formula	space group	observed	functional	formation energy [eV/atom]
LaIrPtBeSi	P4/nmm, #129	-	PBE	-0.94
Li₂FeCrO₄	C2/c, #15	-	PBE	-1.82
cubic BaTiO3	Pm-3m	BaTiO3 (P4mm): formation enthalpy -1647 kJ/mol (298 K)	HSE06	-3.22
Hf₂CoP	P2₁/m, #11	-	r2SCAN	-0.92
PbBeSiO₄	Cc, #9	-	PBE	-2.33
MgHfO₃	R-3, #148	-	r2SCAN	-3.41
Ba₂LaUO₆	P2₁/c, #14	-	r2SCAN	-3.50
VO(PO₄)	C2/m, #12	VO(PO4) (phase not stated): formation enthalpy -1658.5 kJ/mol, or -2.4556 eV/atom (298 K)	r²SCAN+rVV10	-2.45
CuFeF₆	R-3, #148	-	HSE06	-2.09
Ac₂TiSeS₄	Pmc2₁, #26	-	r²SCAN+rVV10	-2.12
Cu₂ScAlS₄	I-4, #82	-	r2SCAN	-1.15
Eu₂Rh₃Ir	P6₃/mmc, #194	-	r2SCAN	-0.50
CsTcH₈	C2/m, #12	-	r2SCAN	-0.12
HfBe	Cmcm, #63	-	PBE	-0.08
NaRaSeF	R-3m	-	HSE06	-2.42
TiNbGa	P6₃/mmc, #194	-	r2SCAN	-0.47